Simulation summary

Task: estimate the r2SCAN+rVV10 result for the ligand transfer F* + SiCl(CH3)3 → Cl* + SiF(CH3)3, which hands Cl to a top Ga atom (originally bonded to 3 F and 2 O) on fluorinated β-Ga2O3(010), θ(F) = 11.6 nm⁻² (cell area 1.37 nm²) (remark: the surface is metastable, as it has a lower form).
Answer: new Cl–Ga bond length in the product 2.35 angstrom